Simulation summary

Sc5MgRu6 (Immm) by r²SCAN → real permittivity ε′ at 633 nm -3.6, imaginary permittivity ε″ at 633 nm 5.5
CeNi (Cmcm) by r²SCAN → real permittivity ε′ at 633 nm -1.1, imaginary permittivity ε″ at 633 nm 24
ordered NiGa0.8Al0.2 (P4/mmm) by r²SCAN → real permittivity ε′ at 633 nm 2.0, imaginary permittivity ε″ at 633 nm 8.8
Au5In (C2/m) by r²SCAN → real permittivity ε′ at 633 nm -13, imaginary permittivity ε″ at 633 nm 8.6
AgAuIn2Se4 (I-42m) by r2SCAN+rVV10 → real permittivity ε′ at 633 nm 7.8, imaginary permittivity ε″ at 633 nm 5.0
Y2CuAl (Fm-3m) by r²SCAN → real permittivity ε′ at 633 nm -0.67, imaginary permittivity ε″ at 633 nm 17
TaZnAl4 (Pmmm) by r²SCAN → real permittivity ε′ at 633 nm 9.0, imaginary permittivity ε″ at 633 nm 35
SrTi8S16 (P-3m1) by r2SCAN+rVV10 → real permittivity ε′ at 633 nm 7.1, imaginary permittivity ε″ at 633 nm 9.9
MgAgGa4 (P2/m) by r²SCAN → real permittivity ε′ at 633 nm -31, imaginary permittivity ε″ at 633 nm 27
FeRh2 (P-3m1) by r²SCAN → real permittivity ε′ at 633 nm -18, imaginary permittivity ε″ at 633 nm 32
Zr3NbAl2C2 (P3m1) by r²SCAN → real permittivity ε′ at 633 nm 4.2, imaginary permittivity ε″ at 633 nm 16
Pd5PtAl2 (Pbam) by r²SCAN → real permittivity ε′ at 633 nm 0.05, imaginary permittivity ε″ at 633 nm 32
ScZrSnC (P-3m1) by r²SCAN → real permittivity ε′ at 633 nm 3.0, imaginary permittivity ε″ at 633 nm 19
ordered Ba0.5Sr0.5Pd2Ge (P-6m2) by r²SCAN → real permittivity ε′ at 633 nm -3.3, imaginary permittivity ε″ at 633 nm 8.4
MgTiAg2 (Fm-3m) by r²SCAN → real permittivity ε′ at 633 nm -2.4, imaginary permittivity ε″ at 633 nm 18
Mg4ScNb3N8 (R-3m) by r²SCAN → real permittivity ε′ at 633 nm 5.1, imaginary permittivity ε″ at 633 nm 0.39
Ca2Co2Rh3B4 (Fmmm) by r²SCAN → real permittivity ε′ at 633 nm -0.12, imaginary permittivity ε″ at 633 nm 18
LiBaAgAs2 (I-4m2) by r²SCAN → real permittivity ε′ at 633 nm 10, imaginary permittivity ε″ at 633 nm 11
Zr4GeC2 (Cmcm) by r²SCAN → real permittivity ε′ at 633 nm 8.0, imaginary permittivity ε″ at 633 nm 14
Ag4Au2Sn (C2/m) by r²SCAN → real permittivity ε′ at 633 nm -16, imaginary permittivity ε″ at 633 nm 19
Ca2Pt4Sn3Sb (P-4m2) by r²SCAN → real permittivity ε′ at 633 nm -7.8, imaginary permittivity ε″ at 633 nm 13
LaRuGeO (P4/nmm) by r2SCAN+rVV10 → real permittivity ε′ at 633 nm 8.6, imaginary permittivity ε″ at 633 nm 4.3
TiPt5Sb (P4/mmm) by r²SCAN → real permittivity ε′ at 633 nm 9.9, imaginary permittivity ε″ at 633 nm 42
YCrAl5 (P4/mmm) by r²SCAN → real permittivity ε′ at 633 nm 1.1, imaginary permittivity ε″ at 633 nm 20
CaZn9Al2 (I41/amd) by r²SCAN → real permittivity ε′ at 633 nm -21, imaginary permittivity ε″ at 633 nm 41
Ca2RhPt3Sn4 (P-4m2) by r²SCAN → real permittivity ε′ at 633 nm -11, imaginary permittivity ε″ at 633 nm 16
Mg3Ir4Al (P4/mmm) by r²SCAN → real permittivity ε′ at 633 nm -4.4, imaginary permittivity ε″ at 633 nm 11
Y3NiGa5 (P-62m) by r²SCAN → real permittivity ε′ at 633 nm 2.3, imaginary permittivity ε″ at 633 nm 27
Zr2Ir2Zn (Immm) by r²SCAN → real permittivity ε′ at 633 nm 0.34, imaginary permittivity ε″ at 633 nm 14
LaRu2Ga2 (I4/mmm) by r²SCAN → real permittivity ε′ at 633 nm 2.7, imaginary permittivity ε″ at 633 nm 19
La4RhPt2 (C2/m) by r²SCAN → real permittivity ε′ at 633 nm 0.61, imaginary permittivity ε″ at 633 nm 15
SrCa3Pt (Cmmm) by r²SCAN → real permittivity ε′ at 633 nm -7.6, imaginary permittivity ε″ at 633 nm 7.6